Calculated properties

AlGaN2 in P3m1, +1.2% uniaxial strain along [11-20]
functional: GGA-PBEsol
direction-averaged hole mass mh (harmonic mean): 0.613 m_e
strain energy Es: 1.375 meV per atom
axial stress under uniaxial loading (tensile positive): 3.421 GPa

C16H22Br6F2N2Sn in P-1
functional: HSE06+D3
remark: doubtful: two programs disagree under rVV10
direction-averaged hole mass mh (harmonic mean): 4.720 m_e

monoclinic CsInSe₃ in Cc, No. 9
functional: GGA-PBEsol
direction-averaged hole mass mh (harmonic mean): 1.384 m_e

triclinic C₁₄H₂₆NiO₆ in P1̄, No. 2
functional: vdW-DF2
remark: doubtful
direction-averaged hole mass mh (harmonic mean): 7.672 m_e

Pb2SrCaSe4 in P2/m
functional: r²SCAN
direction-averaged hole mass mh (harmonic mean): 0.332 m_e

rhombohedral PbZn₄S₃Se₂ in R3m, No. 160
functional: r²SCAN
direction-averaged hole mass mh (harmonic mean): 0.494 m_e

tetragonal ordered CuIn₀.₅Ga₀.₅S₂ in I4̄2m, No. 121, pressurized to 1.5 GPa
functional: mBJ
direction-averaged hole mass mh (harmonic mean): 0.704 m_e

monoclinic In₂SnGeO₇ in Cm, No. 8
functional: GGA-PBEsol
direction-averaged hole mass mh (harmonic mean): 2.080 m_e

thortveitite-type In₂Si₂O₇
functional: GGA-PBEsol
remark: doubtful
direction-averaged hole mass mh (harmonic mean): 1.988 m_e

orthorhombic ordered Cd₀.₂₅Zn₀.₇₅S₀.₅Se₀.₅ in Pmm2, No. 25
functional: DFT-LDA
direction-averaged hole mass mh (harmonic mean): 0.295 m_e

tetragonal BaHfPb₂O₆ in P4mm, No. 99
functional: GGA-PBEsol
remark: doubtful
direction-averaged hole mass mh (harmonic mean): 0.906 m_e

triclinic C₂₂H₂₄S₂ in P1̄, No. 2, pressurized to 2 GPa
functional: r²SCAN
remark: doubtful
direction-averaged hole mass mh (harmonic mean): 2.302 m_e

monoclinic ordered Ag₂Si₀.₅Ge₀.₅S₃ in Cm, No. 8, pressurized to 6 GPa
functional: r²SCAN
direction-averaged hole mass mh (harmonic mean): 0.825 m_e

alpha-N in Pa-3, at 1.5 GPa
functional: rev-vdW-DF2
remark: doubtful: the pseudopotential, basis or grid may have caused an error
direction-averaged hole mass mh (harmonic mean): 6.665 m_e

MgAgAs-type TiPtGe
functional: DFT-LDA
direction-averaged hole mass mh (harmonic mean): 0.648 m_e

triclinic PCl₂ in P1̄, No. 2
functional: rev-vdW-DF2
direction-averaged hole mass mh (harmonic mean): 1.291 m_e

wurtzite ZnTe
functional: DFT-LDA
direction-averaged hole mass mh (harmonic mean): 0.228 m_e
experiment: ZnTe (F-43m): hole mass = 0.65 m_e (298 K)

monoclinic C₂H₆N₄Se₂ in P2₁/c, No. 14
functional: BEEF-vdW
direction-averaged hole mass mh (harmonic mean): 1.970 m_e

orthorhombic MgSn₃Zn₂O₆ in Cmm2, No. 35
functional: rev-vdW-DF2
direction-averaged hole mass mh (harmonic mean): 0.934 m_e

C6H14N4O6 in P21/c, +4.5% biaxial strain in the (100) plane, other dimensions held
functional: r2SCAN+D3(BJ)
remark: doubtful
direction-averaged hole mass mh (harmonic mean): 7.038 m_e

orthorhombic BaGa₂Se₄ in Cccm, No. 66
functional: vdW-DF2
direction-averaged hole mass mh (harmonic mean): 0.698 m_e

scheelite-type ScVO4 in I41/a
functional: GGA-PBEsol
remark: doubtful
direction-averaged hole mass mh (harmonic mean): 1.745 m_e

orthorhombic RbCuMgS₂ in Cmme, No. 67
functional: r²SCAN
remark: doubtful
direction-averaged hole mass mh (harmonic mean): 1.039 m_e

triclinic HfZr₂S₅Te in P1, No. 1, -2% isotropic strain within the (001) plane
functional: optPBE-vdW
direction-averaged hole mass mh (harmonic mean): 0.342 m_e